First-principles data

Task: estimate the r²SCAN result for a Zn atom (bonded to 4 O and 1 H; to 5 O without the defect; 1.80 Å from the defect) at an O vacancy holding one H (charge +1; as H on metal; the missing O was bonded to 2 In, 1 Ga and 1 Zn; nearest metals In at 2.0 Å, Zn at 2.2 Å, In at 2.8 Å, Ga at 3.3 Å and Ga at 3.5 Å) in non-crystalline InGaZnO4 formed by cooling at 270 kelvin per picosecond (remark: not checked against measurements; a learned potential made the glass; includes a lasting rearrangement of the glass; without the cell's charged background, about 0.2 eV higher per unit of positive charge; with the core hole its sign may differ).
Answer: Zn 1s BE shift (initial state only) vs. mean Zn BE of the defect-free film 0.74 eV and initial-state zinc 1s core-electron binding energy minus that of the same atom without the defect 0.33 eV